{"compound": "OsSi", "space_group": "#221", "system": "Os-on-Si antisite defect (Os_Si)", "method": "RPBE", "local magnetic moment of the Os defect atom along the cell's [μB]": 0.84}
{"compound": "Os2Al3", "space_group": "#139", "system": "Os-on-Al antisite defect (Os_Al), crystallographic Al site with multiplicity 4 and Wyckoff letter e", "method": "RPBE", "remark": "it's magnetic in only some functionals", "local magnetic moment of the Os defect atom along the cell's [μB]": 0.00}